Calculated properties

Q: What does r²SCAN+rVV10//rev-vdW-DF2 give for the reaction CCCC* → 2 C2* on Ru(0001) (remark: not checked against measurements)?
A: The reaction energy (each species adsorbed separately) is -0.38 eV.